Computed values

r²SCAN predicts that Rh2AgSc3Ge3 in Amm2 has a DOS within ~0.4 eV of EF of 0.483 states/eV per atom. PET-OMAD-S (machine-learned potential) gives a Nb(Hf) center in hafnium tritelluride in P2_1/m (site fraction 1/8) (remark: doubtful: it includes the strain energy of another functional's geometry) a substitution energy of 1.10 eV. r²SCAN gives ZnSc4SeS2 in P2/m a cell volume per atom of 19.0 Å^3/atom. sX-LDA gives Zn5MgTe6 in P3m1 a calculated largest gap near EF of 2.024 eV and a calculated HOMO-LUMO gap of 2.024 eV. PBEsol gives Zn2AgPd in P4/mmm a heat of formation of -0.31 eV atom⁻¹. rev-vdW-DF2 predicts that a Vac(S)^× center (next to 3 Ta) in WTaS4 in P-6m2 (24-atom supercell) has a DOS within ~0.4 eV of EF of 0.256 states/eV per atom. r2SCAN+D3(BJ) gives a nanosheet of SiSSe in P2_1/c (number of layers: 1) a cleaving energy of 0.22 J/m². PBEsol predicts that BaSe2S(100) surface in P-42_1m (14.1 Å thick) has a CBM depth below vacuum of 4.06 eV. PBEsol+U gives hexagonal holmium sesquioxide(0001) surface (11.5 Å thick) (remark: not the ground state) a largest single-site spin moment (m_max) of 3.948 Bohr magnetons. PBEsol gives NbV5IrAu in Pmm2 a bulk modulus of 229 GPa. r2SCAN+D3(BJ)-ATM gives a Ge(Sn) center in SnBePAs in I2_12_12_1 (site fraction 1/8) a substitution energy of 0.12 eV. r²SCAN gives a Pd(Mo) center in A15 IrMo3 (site fraction 1/24) a cell parameter a of 4.968 Å, a mean distance between the dopant and its 14 nearest neighbours of 2.870 Å and a relative change in mean atomic volume of 0.041 %.